Within r2SCAN, interstitial B at the coincidence interface of NiAl(110) with Si-terminated 3C-SiC(111) (most stable site, one solute atom per 1.16 nm², matched at 10:14 surface cells, rotated by 10.9°, SiC strained by 1.4% and -0.6%) (remark: an idealized interface, with no sites tried inside the SiC) is found to have a d_min(B-C) at the B solute of 1.67 Å, a d_min(B-Ni) at the B solute of 2.00 Å, a d_min(B-Si) at the B solute of 2.05 Å, a d_min(B-Al) at the B solute of 2.22 Å, a Q_Bader(B solute) of -0.37 e and a Voronoi volume V_V of solute B of 8.7 Å³.